When a-Al0.39Hf0.25Sr0.21Y0.15O1.52 is calculated with r2SCAN+rVV10 (remark: a learned potential made the glass), the specific heat capacity in the harmonic approximation at 500 K is 0.498 J g⁻¹ K⁻¹ and the specific heat capacity in the harmonic approximation at 600 K is 0.517 J g⁻¹ K⁻¹.

We ran r2SCAN+rVV10 on a-SiZrBOxNy (Si:Zr:B = 77:18:5, O:N = 74:26) (remark: a learned potential made the glass) and found that its specific heat capacity in the harmonic approximation at 100 K is 0.214 J g⁻¹ K⁻¹, its specific heat capacity in the harmonic approximation at 150 K is 0.346 J g⁻¹ K⁻¹, its specific heat capacity in the harmonic approximation at 200 K is 0.458 J g⁻¹ K⁻¹, its specific heat capacity in the harmonic approximation at 250 K is 0.554 J g⁻¹ K⁻¹, its specific heat capacity in the harmonic approximation at 300 K is 0.633 J g⁻¹ K⁻¹ and its specific heat capacity in the harmonic approximation at 400 K is 0.752 J g⁻¹ K⁻¹.

When amorphous In72Mg28 oxide is calculated with r2SCAN+rVV10 (remark: a learned potential made the glass), the specific heat capacity in the harmonic approximation at 100 K is 0.176 J g⁻¹ K⁻¹, the specific heat capacity in the harmonic approximation at 150 K is 0.265 J g⁻¹ K⁻¹, the specific heat capacity in the harmonic approximation at 200 K is 0.333 J g⁻¹ K⁻¹, the specific heat capacity in the harmonic approximation at 250 K is 0.382 J g⁻¹ K⁻¹, the specific heat capacity in the harmonic approximation at 300 K is 0.416 J g⁻¹ K⁻¹ and the specific heat capacity in the harmonic approximation at 400 K is 0.459 J g⁻¹ K⁻¹.

When Fe0.58Cr0.32B0.1 metallic glass is calculated with DFT-r2SCAN (remark: a learned potential made the glass), the specific heat capacity in the harmonic approximation at 100 K is 0.250 J g⁻¹ K⁻¹, the specific heat capacity in the harmonic approximation at 150 K is 0.345 J g⁻¹ K⁻¹, the specific heat capacity in the harmonic approximation at 200 K is 0.396 J g⁻¹ K⁻¹, the specific heat capacity in the harmonic approximation at 250 K is 0.427 J g⁻¹ K⁻¹, the specific heat capacity in the harmonic approximation at 300 K is 0.445 J g⁻¹ K⁻¹ and the specific heat capacity in the harmonic approximation at 400 K is 0.466 J g⁻¹ K⁻¹.

We ran r2SCAN+rVV10 on a-SiBBaOxNy (Si:B:Ba = 51:29:20, O:N = 79:21) (remark: a learned potential made the glass) and found that its specific heat capacity in the harmonic approximation at 500 K is 0.713 J g⁻¹ K⁻¹ and its specific heat capacity in the harmonic approximation at 600 K is 0.759 J g⁻¹ K⁻¹.

We ran r2SCAN+rVV10 on a-In0.75Hf0.2Ga0.05O1.6 (remark: a learned potential made the glass) and found that its specific heat capacity in the harmonic approximation at 500 K is 0.391 J g⁻¹ K⁻¹ and its specific heat capacity in the harmonic approximation at 600 K is 0.402 J g⁻¹ K⁻¹.

We ran r2SCAN+rVV10 on amorphous Hf56Nb44 oxide (remark: a learned potential made the glass) and found that its specific heat capacity in the harmonic approximation at 500 K is 0.403 J g⁻¹ K⁻¹ and its specific heat capacity in the harmonic approximation at 600 K is 0.417 J g⁻¹ K⁻¹.

We ran DFT-r2SCAN on Fe0.36Co0.34B0.3 metallic glass (remark: a learned potential made the glass) and found that its specific heat capacity in the harmonic approximation at 500 K is 0.532 J g⁻¹ K⁻¹ and its specific heat capacity in the harmonic approximation at 600 K is 0.544 J g⁻¹ K⁻¹.

When amorphous In37Sn36Zn27 oxide is calculated with r2SCAN+rVV10 (remark: a learned potential made the glass), the specific heat capacity in the harmonic approximation at 100 K is 0.173 J g⁻¹ K⁻¹, the specific heat capacity in the harmonic approximation at 150 K is 0.252 J g⁻¹ K⁻¹, the specific heat capacity in the harmonic approximation at 200 K is 0.313 J g⁻¹ K⁻¹, the specific heat capacity in the harmonic approximation at 250 K is 0.357 J g⁻¹ K⁻¹, the specific heat capacity in the harmonic approximation at 300 K is 0.389 J g⁻¹ K⁻¹ and the specific heat capacity in the harmonic approximation at 400 K is 0.429 J g⁻¹ K⁻¹.

When a-Al0.58Zr0.35Hf0.07O1.71 is calculated with r2SCAN+rVV10 (remark: a learned potential made the glass), the specific heat capacity in the harmonic approximation at 500 K is 0.665 J g⁻¹ K⁻¹ and the specific heat capacity in the harmonic approximation at 600 K is 0.694 J g⁻¹ K⁻¹.

When iron-cobalt-tantalum-boron glass (63 at.% Fe, 13 at.% Co, 10 at.% Ta and 14 at.% B) is calculated with DFT-r2SCAN (remark: a learned potential made the glass), the specific heat capacity in the harmonic approximation at 500 K is 0.378 J g⁻¹ K⁻¹ and the specific heat capacity in the harmonic approximation at 600 K is 0.383 J g⁻¹ K⁻¹.

We ran r2SCAN+rVV10 on a-BYSiAlOxNy (B:Y:Si:Al = 34:30:19:17, O:N = 95:5) (remark: a learned potential made the glass) and found that its specific heat capacity in the harmonic approximation at 500 K is 0.786 J g⁻¹ K⁻¹ and its specific heat capacity in the harmonic approximation at 600 K is 0.833 J g⁻¹ K⁻¹.

We ran r2SCAN+rVV10 on a-Si0.79Ti0.21O2 (remark: a learned potential made the glass; the cells have voids) and found that its specific heat capacity in the harmonic approximation at 100 K is 0.264 J g⁻¹ K⁻¹, its specific heat capacity in the harmonic approximation at 150 K is 0.409 J g⁻¹ K⁻¹, its specific heat capacity in the harmonic approximation at 200 K is 0.530 J g⁻¹ K⁻¹, its specific heat capacity in the harmonic approximation at 250 K is 0.631 J g⁻¹ K⁻¹, its specific heat capacity in the harmonic approximation at 300 K is 0.715 J g⁻¹ K⁻¹ and its specific heat capacity in the harmonic approximation at 400 K is 0.843 J g⁻¹ K⁻¹.

When a-As0.13Sb0.1Te0.53Se0.24 is calculated with r2SCAN+rVV10 (remark: a learned potential made the glass), the specific heat capacity in the harmonic approximation at 100 K is 0.185 J g⁻¹ K⁻¹, the specific heat capacity in the harmonic approximation at 150 K is 0.207 J g⁻¹ K⁻¹, the specific heat capacity in the harmonic approximation at 200 K is 0.216 J g⁻¹ K⁻¹, the specific heat capacity in the harmonic approximation at 250 K is 0.221 J g⁻¹ K⁻¹, the specific heat capacity in the harmonic approximation at 300 K is 0.223 J g⁻¹ K⁻¹ and the specific heat capacity in the harmonic approximation at 400 K is 0.226 J g⁻¹ K⁻¹.

When amorphous C56H44 at 1.779 g/cm³ is calculated with r2SCAN+rVV10 (remark: a learned potential made the glass), the specific heat capacity in the harmonic approximation at 100 K is 0.247 J g⁻¹ K⁻¹, the specific heat capacity in the harmonic approximation at 150 K is 0.435 J g⁻¹ K⁻¹, the specific heat capacity in the harmonic approximation at 200 K is 0.628 J g⁻¹ K⁻¹, the specific heat capacity in the harmonic approximation at 250 K is 0.827 J g⁻¹ K⁻¹, the specific heat capacity in the harmonic approximation at 300 K is 1.03 J g⁻¹ K⁻¹ and the specific heat capacity in the harmonic approximation at 400 K is 1.41 J g⁻¹ K⁻¹.

When a-Si0.55Ca0.37Ti0.08O1.63 is calculated with r2SCAN+rVV10 (remark: a learned potential made the glass), the specific heat capacity in the harmonic approximation at 500 K is 0.904 J g⁻¹ K⁻¹ and the specific heat capacity in the harmonic approximation at 600 K is 0.951 J g⁻¹ K⁻¹.

We ran r2SCAN+rVV10 on a-Al0.41Si0.26Mg0.19Sr0.14O1.465 (remark: a learned potential made the glass) and found that its specific heat capacity in the harmonic approximation at 100 K is 0.252 J g⁻¹ K⁻¹, its specific heat capacity in the harmonic approximation at 150 K is 0.397 J g⁻¹ K⁻¹, its specific heat capacity in the harmonic approximation at 200 K is 0.518 J g⁻¹ K⁻¹, its specific heat capacity in the harmonic approximation at 250 K is 0.616 J g⁻¹ K⁻¹, its specific heat capacity in the harmonic approximation at 300 K is 0.693 J g⁻¹ K⁻¹ and its specific heat capacity in the harmonic approximation at 400 K is 0.803 J g⁻¹ K⁻¹.

When Fe0.63Co0.13W0.1B0.14 metallic glass is calculated with DFT-r2SCAN (remark: a learned potential made the glass), the specific heat capacity in the harmonic approximation at 100 K is 0.194 J g⁻¹ K⁻¹, the specific heat capacity in the harmonic approximation at 150 K is 0.267 J g⁻¹ K⁻¹, the specific heat capacity in the harmonic approximation at 200 K is 0.308 J g⁻¹ K⁻¹, the specific heat capacity in the harmonic approximation at 250 K is 0.333 J g⁻¹ K⁻¹, the specific heat capacity in the harmonic approximation at 300 K is 0.349 J g⁻¹ K⁻¹ and the specific heat capacity in the harmonic approximation at 400 K is 0.367 J g⁻¹ K⁻¹.

When a-Ga0.22Ge0.15Se0.63 is calculated with r2SCAN+rVV10 (remark: a learned potential made the glass), the specific heat capacity in the harmonic approximation at 500 K is 0.321 J g⁻¹ K⁻¹ and the specific heat capacity in the harmonic approximation at 600 K is 0.323 J g⁻¹ K⁻¹.

We ran r2SCAN+rVV10 on a-Ge0.16S0.84 (remark: a learned potential made the glass) and found that its specific heat capacity in the harmonic approximation at 100 K is 0.326 J g⁻¹ K⁻¹, its specific heat capacity in the harmonic approximation at 150 K is 0.426 J g⁻¹ K⁻¹, its specific heat capacity in the harmonic approximation at 200 K is 0.494 J g⁻¹ K⁻¹, its specific heat capacity in the harmonic approximation at 250 K is 0.537 J g⁻¹ K⁻¹, its specific heat capacity in the harmonic approximation at 300 K is 0.565 J g⁻¹ K⁻¹ and its specific heat capacity in the harmonic approximation at 400 K is 0.597 J g⁻¹ K⁻¹.

When W–Zr metallic glass (60 at.% W and 40 at.% Zr) is calculated with DFT-r2SCAN (remark: a learned potential made the glass), the specific heat capacity in the harmonic approximation at 500 K is 0.167 J g⁻¹ K⁻¹ and the specific heat capacity in the harmonic approximation at 600 K is 0.168 J g⁻¹ K⁻¹.

When amorphous Sn78Si22 oxide is calculated with r2SCAN+rVV10 (remark: a learned potential made the glass), the specific heat capacity in the harmonic approximation at 100 K is 0.165 J g⁻¹ K⁻¹, the specific heat capacity in the harmonic approximation at 150 K is 0.250 J g⁻¹ K⁻¹, the specific heat capacity in the harmonic approximation at 200 K is 0.317 J g⁻¹ K⁻¹, the specific heat capacity in the harmonic approximation at 250 K is 0.370 J g⁻¹ K⁻¹, the specific heat capacity in the harmonic approximation at 300 K is 0.410 J g⁻¹ K⁻¹ and the specific heat capacity in the harmonic approximation at 400 K is 0.463 J g⁻¹ K⁻¹.

We ran DFT-r2SCAN on amorphous Co50Fe21Si17Nb12 (remark: a learned potential made the glass) and found that its specific heat capacity in the harmonic approximation at 500 K is 0.421 J g⁻¹ K⁻¹ and its specific heat capacity in the harmonic approximation at 600 K is 0.426 J g⁻¹ K⁻¹.

We ran DFT-r2SCAN on Zr0.65Co0.35 metallic glass (remark: a learned potential made the glass) and found that its specific heat capacity in the harmonic approximation at 100 K is 0.219 J g⁻¹ K⁻¹, its specific heat capacity in the harmonic approximation at 150 K is 0.264 J g⁻¹ K⁻¹, its specific heat capacity in the harmonic approximation at 200 K is 0.283 J g⁻¹ K⁻¹, its specific heat capacity in the harmonic approximation at 250 K is 0.293 J g⁻¹ K⁻¹, its specific heat capacity in the harmonic approximation at 300 K is 0.299 J g⁻¹ K⁻¹ and its specific heat capacity in the harmonic approximation at 400 K is 0.304 J g⁻¹ K⁻¹.